First-principles data

MACE-MPA-0 (machine-learned potential) run on Ti₄Co₃IrRh₄ in P2/c finished: ΔHf = -0.5 eV atom⁻¹
BEEF-vdW run on NaSr₃Sb₂H in Immm (remark: doubtful: it includes the strain energy of another functional's geometry) finished: ΔHf = -0.9 eV atom⁻¹